Calculated properties

aqueous [NiF(H2O)5]⁺, octahedral, triplet by ωB97M-V/SMD//B3LYP-D4 with no outer waters → WBO(Ni–F) 0.22, lowest Ni–O(H2O) WBI 0.15, maximum nickel–water bond order (Wiberg) 0.16